First-principles data

At the LAK on r2SCAN geometries level, an In atom (neighbours O at 2.05, 2.11, 2.12, 2.12 and 2.32 Å; nearest metal Zn at 3.23 Å; 2.29 Å from the defect) at an O vacancy (charge +1; the missing O was bonded to 3 In and 1 Ga; nearest metals In at 2.1 Å, In at 2.3 Å, Ga at 2.7 Å, In at 2.8 Å and In at 3.6 Å) in amorphous InGaZnO4 (cooled at 270 K/ps) (remark: a learned potential made the glass; it may ionize in a larger cell; this form is never the stable one in HSE06) shows a local s spin magnetization inside the PAW sphere of 0.003 electrons, a p-orbital spin population in the atom's PAW sphere of 0.002 electrons and a net spin of d character in the atom's projector augmented-wave sphere of 0.003 electrons.